Computed values

According to r2SCAN, ZnNi3Ca2P4 (P-4m2) has a 3d orbital population per Ni atom (occupied states) of 8.9, a mean energy of the filled nickel 3d states measured from the Fermi level of -2.40 eV, a 3d orbital population per Zn atom (occupied states) of 10, a mean energy of the filled zinc 3d states measured from the Fermi level of -8.05 eV, a 3p orbital population per P atom (occupied states) of 4.2 and a mean energy of the filled phosphorus 3p states measured from the Fermi level of -4.29 eV.
At the r2SCAN level, SrCu2GeSe4 (Ama2) shows a 3d orbital population per Cu atom (occupied states) of 9.8, a centre of gravity of the occupied Cu 3d states with respect to the top of the valence band of -2.05 eV, a 4s orbital population per Ge atom (occupied states) of 1.3, a centre of gravity of the occupied Ge 4s states with respect to the top of the valence band of -10.16 eV, a 4p orbital population per Ge atom (occupied states) of 2.2 and a 4p orbital population per Se atom (occupied states) of 4.8.
According to r2SCAN+U, gasparite-(Ce) (CeAsO4) has a 5d orbital population per Ce atom (occupied states) of 1.0, a centre of gravity of the occupied Ce 5d states with respect to the top of the valence band of -5.21 eV, a 4f orbital population per Ce atom (occupied states) of 1.2, a centre of gravity of the occupied Ce 4f states with respect to the top of the valence band of -0.26 eV, a 4s orbital population per As atom (occupied states) of 0.5 and a centre of gravity of the occupied As 4s states with respect to the top of the valence band of -10.26 eV.
According to r2SCAN, RuRb2Te3O12 (R-3m) has a 4p orbital population per Rb atom (occupied states) of 6.0, a centre of gravity of the occupied Rb 4p states with respect to the top of the valence band of -9.82 eV, a 4d orbital population per Ru atom (occupied states) of 5.8, a centre of gravity of the occupied Ru 4d states with respect to the top of the valence band of -3.49 eV, a 5s orbital population per Te atom (occupied states) of 0.7 and a centre of gravity of the occupied Te 5s states with respect to the top of the valence band of -11.13 eV.
At the r2SCAN level, BiI3O9 (P21/c) shows a 2p orbital population per O atom (occupied states) of 4.9 and a centre of gravity of the occupied O 2p states with respect to the top of the valence band of -2.38 eV.
According to r2SCAN+U, CuAgBaF6 (C2) has a 4d orbital population per Ag atom (occupied states) of 9.3, a centre of gravity of the occupied Ag 4d states with respect to the top of the valence band of -2.21 eV, a 5p orbital population per Ba atom (occupied states) of 6.0, a centre of gravity of the occupied Ba 5p states with respect to the top of the valence band of -9.82 eV, a 3d orbital population per Cu atom (occupied states) of 9.1 and a centre of gravity of the occupied Cu 3d states with respect to the top of the valence band of -2.82 eV.
According to r2SCAN, Na3MnZr2Se6 (C2/m) has a 3d orbital population per Mn atom (occupied states) of 5.3, a mean energy of the filled manganese 3d states measured from the Fermi level of -3.90 eV, a 4d orbital population per Zr atom (occupied states) of 2.7, a 4p orbital population per Se atom (occupied states) of 4.9 and a mean energy of the filled selenium 4p states measured from the Fermi level of -3.89 eV.
According to r2SCAN, skutterudite Os4LaP12 has a 5d orbital population per La atom (occupied states) of 2.1, a mean energy of the filled lanthanum 5d states measured from the Fermi level of -4.09 eV, a 4f orbital population per La atom (occupied states) of 0.3, a mean energy of the filled lanthanum 4f states measured from the Fermi level of -1.71 eV, a 5d orbital population per Os atom (occupied states) of 7.2 and a mean energy of the filled osmium 5d states measured from the Fermi level of -2.36 eV.